Simulation summary

Formula	Symmetry	Case	Theory	Remark	Smallest-magnitude principal value of the ⁶⁹Ga hyperfine tensor [MHz]	Gallium-69 hyperfine parameter along the principal axis of second-strongest coupling [MHz]	Largest-magnitude principal value of the ⁶⁹Ga hyperfine tensor [MHz]
beta-Ga2O3	C2/m	Ca on Ga's site next to a vacancy of O, charge +2, spin 1/2, on the Ga site with 4 O at a mean 1.84 Å and the O site with 3 Ga at a mean 1.91 Å, about C1 symmetry, nucleus: Ga with 4 O at 1.81 to 1.90 Å, 1.9 Å from the atom with the most spin	HSE	the isotropic part lacks core polarization	-70.8	-72.7	-75.4
wurtzite GaN	-	Fe–B defect pair (FeGa–BGa), charge -1, spin 2, about C1 symmetry, nucleus: Ga with 4 N at 1.92 to 1.96 Å, 3.18 Å from the atom with the most spin	HSE	the isotropic part lacks core polarization	7.28	8.03	9.73
zinc-blende GaAs	F-43m	B on Ga's site next to a vacancy of As, charge 0, spin 1/2, about Cs symmetry, nucleus: Ga with 3 As at 2.50 to 2.62 Å and 1 Ga at 2.86 Å, 4.15 Å from the atom with the most spin, mean of 2 alike	HSE	this charge is never the stable one; rough, as it's sensitive to the k-mesh; the isotropic part lacks core polarization	52.8	54.4	57.9